First-principles data

With r2SCAN+DMFT at 600 K with a fixed double counting, paramagnetic, with an assumed rate for phonons, we obtain for orthorhombic Mn2Fe3Ga3 (space group Pmmm) a DMFT resistivity at 600 K of 155 uOhm cm and a DMFT Seebeck coefficient at 600 K of -0.3 uV/K.

With r2SCAN+DMFT at 600 K with a fixed double counting, paramagnetic, with an assumed rate for phonons, we obtain for tetragonal Re3Ni4 (space group I4/mmm) (remark: with mostly assumed scattering) a DMFT resistivity at 600 K of 19 uOhm cm and a DMFT Seebeck coefficient at 600 K of -18.6 uV/K.

With r2SCAN+DMFT at 600 K with a fixed double counting, paramagnetic, with an assumed rate for phonons, we obtain for Mn3Os13 (space group Amm2) (remark: with mostly assumed scattering) a DMFT resistivity at 600 K of 15 uOhm cm.

With r2SCAN+DMFT at 600 K with a fixed double counting, paramagnetic, with an assumed rate for phonons, we obtain for tetragonal CaTm3Mn4Si4 (space group P4mm) a DMFT resistivity at 600 K of 249 uOhm cm and a DMFT Seebeck coefficient at 600 K of -5 uV/K.

Calculations on orthorhombic TiCo5 (space group Cmmm) with r2SCAN+DMFT at 600 K with a fixed double counting, paramagnetic, with an assumed rate for phonons (remark: with mostly assumed scattering) yield a DMFT resistivity at 600 K of 49 uOhm cm.

With r2SCAN+DMFT at 600 K, paramagnetic, with an assumed rate for phonons, we obtain for cubic perovskite SrFeO3 (space group Pm-3m) a DMFT resistivity at 600 K of 322 uOhm cm and a DMFT Seebeck coefficient at 600 K of -38.5 uV/K.

With r2SCAN+DMFT at 600 K with a fixed double counting, paramagnetic, with an assumed rate for phonons, we obtain for Ni2In-type MnNiGe a DMFT resistivity at 600 K of 199 uOhm cm and a S(600 K) from paramagnetic DMFT of 5 uV/K.

With r2SCAN+DMFT at 600 K with a fixed double counting, paramagnetic, with an assumed rate for phonons, we obtain for cubic Hf2Co21B6 (space group Fm-3m) a DMFT resistivity at 600 K of 86 uOhm cm and a S(600 K) from paramagnetic DMFT of 1 uV/K.

With r2SCAN+DMFT at 600 K with a fixed double counting, paramagnetic, with an assumed rate for phonons, we obtain for Mn6AlSi (space group C2/m) (double counting: fixed, bands: r2scan, kelvin: 600) a DMFT resistivity at 600 K of 152 uOhm cm and a S(600 K) from paramagnetic DMFT of 6 uV/K.

Calculations on hexagonal TmMn6Ge6 (space group P6/mmm) with r2SCAN+DMFT at 600 K with a fixed double counting, paramagnetic, with an assumed rate for phonons yield a DMFT resistivity at 600 K of 173 uOhm cm and a S(600 K) from paramagnetic DMFT of -3 uV/K.

With r2SCAN+DMFT at 600 K with a fixed double counting, paramagnetic, with an assumed rate for phonons, we obtain for hexagonal NbFe6Ge6 (space group P6/mmm) a DMFT resistivity at 600 K of 129 uOhm cm.

Calculations on Cu2Sb-type manganese aluminum germanide with r2SCAN+DMFT at 600 K with a fixed double counting, paramagnetic, with an assumed rate for phonons yield a DMFT resistivity at 600 K of 316 uOhm cm.

With r2SCAN+DMFT at 600 K with a fixed double counting, paramagnetic, with an assumed rate for phonons, we obtain for orthorhombic TbFe6Ge6 (space group Immm) a DMFT resistivity at 600 K of 114 uOhm cm.

Calculations on orthorhombic Mn3Fe13 (space group Amm2) with r2SCAN+DMFT at 600 K with a fixed double counting, paramagnetic, with an assumed rate for phonons yield a DMFT resistivity at 600 K of 74 uOhm cm and a S(600 K) from paramagnetic DMFT of -1 uV/K.

Calculations on monoclinic CoGa (space group P21) with r2SCAN+DMFT at 600 K with a fixed double counting, paramagnetic, with an assumed rate for phonons (remark: with mostly assumed scattering) yield a DMFT resistivity at 600 K of 112 uOhm cm.

Calculations on cubic Co23B6 (space group Fm-3m) with r2SCAN+DMFT at 600 K with a fixed double counting, paramagnetic, with an assumed rate for phonons yield a DMFT resistivity at 600 K of 72 uOhm cm.

With r2SCAN+DMFT at 600 K with a fixed double counting, paramagnetic, with an assumed rate for phonons, we obtain for WMnB2 (space group Amm2) a DMFT resistivity at 600 K of 76 uOhm cm and a S(600 K) from paramagnetic DMFT of 0.0 uV/K.

With r2SCAN+DMFT at 600 K with a fixed double counting, paramagnetic, with an assumed rate for phonons, we obtain for tetragonal Ru8Rh (space group I4/mmm) (remark: with mostly assumed scattering) a DMFT resistivity at 600 K of 9.00 uOhm cm and a DMFT Seebeck coefficient at 600 K of 2.3 uV/K.

Calculations on orthorhombic NdFe6Ga6 (space group Immm) with r2SCAN+DMFT at 600 K with a fixed double counting, paramagnetic, with an assumed rate for phonons yield a DMFT resistivity at 600 K of 149 uOhm cm and a S(600 K) from paramagnetic DMFT of -4 uV/K.

Calculations on V3Fe3C (space group Fd-3m) with r2SCAN+DMFT at 600 K with a fixed double counting, paramagnetic, with an assumed rate for phonons yield a DMFT resistivity at 600 K of 94 uOhm cm.

Calculations on rhombohedral PrCo12B6 (space group R-3m) with r2SCAN+DMFT at 600 K with a fixed double counting, paramagnetic, with an assumed rate for phonons (remark: with mostly assumed scattering) yield a DMFT resistivity at 600 K of 72 uOhm cm.

With r2SCAN+DMFT at 600 K with a fixed double counting, paramagnetic, with an assumed rate for phonons, we obtain for hexagonal NdFe4Co (space group P-6m2) a DMFT resistivity at 600 K of 88 uOhm cm and a S(600 K) from paramagnetic DMFT of 1 uV/K.

With r2SCAN+DMFT at 600 K with a fixed double counting, paramagnetic, with an assumed rate for phonons, we obtain for cubic TiFeNi6 (space group Fm-3m) (double counting: fixed, bands: r2scan, kelvin: 600) a DMFT resistivity at 600 K of 151 uOhm cm.

Calculations on trigonal MnCoGa (space group P-3m1) (double counting: fixed, bands: r2scan, kelvin: 600) with r2SCAN+DMFT at 600 K with a fixed double counting, paramagnetic, with an assumed rate for phonons yield a DMFT resistivity at 600 K of 179 uOhm cm and a DMFT Seebeck coefficient at 600 K of -8.3 uV/K.